First-principles data

Calculations on cubic BAs (#216) (in shear on (110) along [1-10], other stresses relaxed) with DFT-r2SCAN yield an initial shear modulus of 111 GPa.